Formula, Space group, Case, Method, γ_surf [J m-2]
monoclinic HgZn2SSe2(010) slab, Cm, 8.0-Å-thick slab, r2SCAN, 0.33
tetragonal CrTaC2(110) slab, P4/mmm, 8.6-Å-thick slab, MACE-MPA-0 (machine-learned potential), 1.58
cubic MgScCu2(110) slab, Fm-3m, 8.9-Å-thick slab, PBEsol, 1.34
Mg3AuAg2, P4/mmm, "(110) surface, 9.3 Å film", r2SCAN, 0.89